Calculated properties

At the DFT (r2SCAN) level, ScMoReOs (space group F4̄3m, no. 216) shows an average volume per atom of 16 A^3/atom. At the r²SCAN+rVV10 level, ZrBr (zirconium monobromide) (space group P3m1, no. 156) shows a theoretical density of 5.77 g cm⁻³, a signed distance to the hull of all other phases (positive above) of 69 meV per atom, a cohesive energy (E_coh) of 4.84 eV/atom and a total DOS at the Fermi energy of 0.32 per eV per atom. According to DFT (r2SCAN), NaCuFe₂Te₃S (space group Cm, no. 8) has a highest magnetic moment on any atom of 3.28 Bohr magnetons, a magnetisation μ0M of 0.00 T and a ferromagnetic stabilization energy relative to the lowest competing magnetic order of -339 meV per magnetic atom. According to DFT (PBE), DyCu2Ge2 (space group I4/mmm) has an E_form of -0.5 eV/atom.